{"formula": "Ba2ZrTiO6", "sg": "Fm-3m", "xc": "optB88-vdW", "remark": "doubtful: the cell and its end members may not have kept one structure", "mixing energy relative to BaZrO3 and BaTiO3 in the Pm-3m structure [meV per atom]": -2.466}